DFT results

Compound; Space group; Method; Rigidity modulus [GPa]; Young's modulus [GPa]
orthorhombic CsRbBiSb; #19; r2SCAN+rVV10; 6; 15